compound, space group, case, functional, remark, length of the most stretched Co–Al bond at 17.5% tensile strain [Å], length of the most stretched Co–Al bond at 20% tensile strain [Å], length of the most stretched Co–Al bond at 22.5% tensile strain [Å], length of the most stretched Co–Al bond at 25% tensile strain [Å], length of the most stretched Co–Al bond at 27.5% tensile strain [Å], length of the most stretched Co–Al bond at 30% tensile strain [Å]
CoAl, Pm3̄m, "in tension along [221], other stresses relaxed", r2SCAN meta-GGA, "run without spin, though a magnetic state lies lower at the highest stress; past the first instability in r2SCAN", 2.852, 2.914, 2.976, 3.038, 3.101, 3.164